We ran r²SCAN+rVV10 with HSE06 band edges on orthorhombic LaScO3(111) on SnSe(100) [Pnma] and found that its valence-band edge of the film above that of the substrate is -2.71 eV and its conduction-band edge of the film above that of the substrate is 2.15 eV.
When orthorhombic Al4CO4(010) on tetragonal MgF2(101) is calculated with r²SCAN+rVV10 with HSE06 band edges, the valence-band edge of the film above that of the substrate is 3.28 eV and the conduction-band edge of the film above that of the substrate is -1.14 eV.
We ran r²SCAN+rVV10 with HSE06 band edges on trigonal SiO2(10-10) on rhombohedral MnTiO3(01-12) and found that its valence-band edge of the film above that of the substrate is -2.72 eV and its conduction-band edge of the film above that of the substrate is 1.78 eV.
We ran r²SCAN+rVV10 with HSE06 band edges on tetragonal CuAlS2(103) on pyroxene-type BiGaO3(100) and found that its valence-band edge of the film above that of the substrate is 1.45 eV and its conduction-band edge of the film above that of the substrate is 1.65 eV.
We ran r²SCAN+rVV10 with HSE06 band edges on cubic Ar(111) on rhombohedral SrNiF6(10-10) and found that its valence-band edge of the film above that of the substrate is -0.0257 eV and its conduction-band edge of the film above that of the substrate is 6.55 eV.
We ran r²SCAN+rVV10 with HSE06 band edges on I4/mmm Sr3Ti2O7(001) on P63/mmc MoSe2(0001) and found that its valence-band edge of the film above that of the substrate is 0.0285 eV and its conduction-band edge of the film above that of the substrate is 2.08 eV.
We ran r²SCAN+rVV10 with HSE06 band edges on cubic KMgF3(100) on tetragonal GeO2(100) and found that its valence-band edge of the film above that of the substrate is 0.218 eV and its conduction-band edge of the film above that of the substrate is 6.27 eV.
When hexagonal GaN(0001)A on trigonal HfS2(0001) is calculated with r²SCAN+rVV10 with HSE06 band edges, the valence-band edge of the film above that of the substrate is -1.41 eV and the conduction-band edge of the film above that of the substrate is -0.0613 eV.